Calculated properties

Calculations on the gas-phase reaction AlMe2(NSi2H6) → AlMe2 + NSi2H6 (NSi2H6: disilylamido) with a collision-limit estimate on ωB97M-V//PBE0-D3(BJ) (remark: not checked against measurements) yield a log10 of an upper bound on the high-pressure rate constant in s⁻¹ at 200 °C of -34.7, a log10 of an upper bound on the high-pressure rate constant in s⁻¹ at 300 °C of -25.2 and a log10 of an upper bound on the high-pressure rate constant in s⁻¹ at 400 °C of -18.6.
Calculations on the gas-phase reaction Ti(NHtBu)4 → Ti(NHtBu)3 + NHtBu with a collision-limit estimate on r²SCAN-D4//PBE0-D3(BJ) (remark: not checked against measurements) yield a log10 of an upper bound on the high-pressure rate constant in s⁻¹ at 200 °C of -15.8, a log10 of an upper bound on the high-pressure rate constant in s⁻¹ at 300 °C of -9.4 and a log10 of an upper bound on the high-pressure rate constant in s⁻¹ at 400 °C of -4.9.
Calculations on the gas-phase reaction ZnMe(OiPr) → Zn(OiPr) + Me with a collision-limit estimate on r²SCAN-D4//PBE0-D3(BJ) (remark: not checked against measurements) yield a log10 of an upper bound on the high-pressure rate constant in s⁻¹ at 200 °C of -14.6, a log10 of an upper bound on the high-pressure rate constant in s⁻¹ at 300 °C of -8.9 and a log10 of an upper bound on the high-pressure rate constant in s⁻¹ at 400 °C of -4.9.
Calculations on the gas-phase reaction GeH3(SiMe3) → GeH3 + SiMe3 with a collision-limit estimate on CCSD(T)//PBE0-D3(BJ) (remark: not checked against measurements) yield a log10 of an upper bound on the high-pressure rate constant in s⁻¹ at 200 °C of -16.7, a log10 of an upper bound on the high-pressure rate constant in s⁻¹ at 300 °C of -10.6 and a log10 of an upper bound on the high-pressure rate constant in s⁻¹ at 400 °C of -6.3.
Calculations on the gas-phase reaction Pd(thd)2 → Pd(thd) + thd (thd: 2,2,6,6-tetramethyl-3,5-heptanedionato) with a collision-limit estimate on ωB97M-V//PBE0-D3(BJ) (remark: not checked against measurements) yield a log10 of an upper bound on the high-pressure rate constant in s⁻¹ at 200 °C of -14.5, a log10 of an upper bound on the high-pressure rate constant in s⁻¹ at 300 °C of -7.9 and a log10 of an upper bound on the high-pressure rate constant in s⁻¹ at 400 °C of -3.2.
With a collision-limit estimate on CCSD(T)//PBE0-D3(BJ), we obtain for the gas-phase reaction GeF2(OH)2 → GeF2(OH) + OH (remark: not checked against measurements) a log10 of an upper bound on the high-pressure rate constant in s⁻¹ at 200 °C of -30.8, a log10 of an upper bound on the high-pressure rate constant in s⁻¹ at 300 °C of -22.2 and a log10 of an upper bound on the high-pressure rate constant in s⁻¹ at 400 °C of -16.2.
With a collision-limit estimate on ωB97M-V//PBE0-D3(BJ), we obtain for the gas-phase reaction Zr(OMe)4(NMe3) → Zr(OMe)4 + NMe3 (remark: not checked against measurements) a log10 of an upper bound on the high-pressure rate constant in s⁻¹ at 200 °C of 9.2, a log10 of an upper bound on the high-pressure rate constant in s⁻¹ at 300 °C of 10.5 and a log10 of an upper bound on the high-pressure rate constant in s⁻¹ at 400 °C of 11.5.
With a collision-limit estimate on ωB97M(2)//PBE0-D3(BJ), we obtain for the gas-phase reaction Fe(CO)4(PMe3) → Fe(CO)3(PMe3) + CO (remark: not checked against measurements; far from the other functionals; a ground state's spin is unsure) a log10 of an upper bound on the high-pressure rate constant in s⁻¹ at 200 °C of -12.3, a log10 of an upper bound on the high-pressure rate constant in s⁻¹ at 300 °C of -6.6 and a log10 of an upper bound on the high-pressure rate constant in s⁻¹ at 400 °C of -2.7.